Ba6N3I2Cl (P-3m1, no. 164) / r2SCAN+rVV10 shifted to the HSE06 gap / ordinary refractive index at 589 nm 2.45 / refractive index for 589 nm light polarised parallel to the c-axis 2.47
Sr2GaAlTe5 (Cmc2_1, no. 36) / r2SCAN+rVV10 shifted to the HSE06 gap / refractive index n_a at 589 nm 3.27 / refractive index at 589 nm for light polarized along b 3.05 / refractive index for 589 nm light polarised parallel to the c-axis 3.50
RbCuFe2Br8 (C2/m) / r2SCAN+U+rVV10 shifted to the HSE06 gap / refractive index (589 nm, 33° from c) 2.19 / refractive index at 589 nm for light polarized along b 3.36 / refractive index at 589 nm in a direction 43° from the a axis 3.03
PbAc3Ga5O14 (P321, no. 150) / r2SCAN shifted to the HSE06 gap / ordinary refractive index at 589 nm 1.94 / refractive index for 589 nm light polarised parallel to the c-axis 1.96